Simulation summary

[PBEsol on r²SCAN geometries] MoSi2 (I4/mmm, no. 139), indium on the silicon sublattice at the (110) stacking fault, R = 1/4[1-11] (remark: not checked against measurements): segregation energy (on the site nearest the fault plane, negative if bound) = -0.009 eV, segregation energy (on the lowest site near the fault, negative if bound) = -0.046 eV